Computed values

compound, case, functional, result
reconstructed bare m-HfO2 (001) doped with S on O sites (2.8 nm⁻²), "recoil ejection of S from the surface, PKA: outermost S with 2 S–Hf bonds to the surface, E_PKA = 8.662 eV, direction: outward normal, cell: 1.06 nm², temperature: 0 K, one trajectory", r2SCAN molecular dynamics, S restoring force (t = 92.17 fs) 0.41 eV/Å
pristine Mo(110) after an uptake of 4.8 S atoms nm⁻², "recoil ejection of S from the surface, PKA: outermost S with 3 S–Mo bonds to the surface, E_PKA = 6.297 eV, direction: outward normal, cell: 0.84 nm², temperature: 0 K, one trajectory", r2SCAN molecular dynamics, S restoring force (t = 8.9 fs) 3.96 eV/Å; S restoring force (t = 19.91 fs) 3.76 eV/Å; S restoring force (t = 35.28 fs) 1.75 eV/Å; S restoring force (t = 52.91 fs) 1.06 eV/Å; S restoring force (t = 82.58 fs) 0.42 eV/Å